{"compound": "free-standing (101) slab of polar orthorhombic (Pca21) HfO2 with 8 cation layers", "system": "polar axis c, with 3 × (O replaced by 2 F) on each face per 36 Å² cell", "method": "r2SCAN+rVV10", "remark": "not checked against measurements; it may have no barrier to the lower form; only metastable", "effective coordination number (ECoN) of cation layer 1 from the positive polar face": 5.6, "effective coordination number (ECoN) of cation layer 2 from the positive polar face": 7.3, "effective coordination number (ECoN) of cation layer 3 from the positive polar face": 6.6, "effective coordination number (ECoN) of cation layer 4 from the positive polar face": 6.4, "effective coordination number (ECoN) of cation layer 5 from the positive polar face": 6.3, "effective coordination number (ECoN) of cation layer 6 from the positive polar face": 6.6}
{"compound": "free-standing (111) slab of polar orthorhombic (Pca21) ZrO2 with 5 cation layers", "system": "polar axis c, with 1 × (F⁻ added on the positive face and H⁺ added on the negative face) per 46 Å² cell", "method": "r2SCAN+rVV10", "remark": "not checked against measurements", "effective coordination number (ECoN) of cation layer 1 from the positive polar face": 5.8, "effective coordination number (ECoN) of cation layer 2 from the positive polar face": 6.7, "effective coordination number (ECoN) of cation layer 3 from the positive polar face": 6.8, "effective coordination number (ECoN) of cation layer 4 from the positive polar face": 6.7, "effective coordination number (ECoN) of cation layer 5 from the positive polar face": 5.8}